Simulation summary

We ran DFT (LDA) on a sheet of SnGeSe2 (space group P21/m) (2 layers) and found that its ionization potential is 4.90 eV.